DFT results

triclinic K2Co(SeO4)2·2H2O (space group No. 2) / r²SCAN+U / one-dimensional r.m.s. amplitude of vibration of potassium atoms at 0 K 0.064 Å / one-dimensional r.m.s. amplitude of vibration of cobalt atoms at 0 K 0.045 Å / one-dimensional r.m.s. amplitude of vibration of hydrogen atoms at 0 K 0.142 Å / one-dimensional r.m.s. amplitude of vibration of selenium atoms at 0 K 0.041 Å / one-dimensional r.m.s. amplitude of vibration of oxygen atoms at 0 K 0.068 Å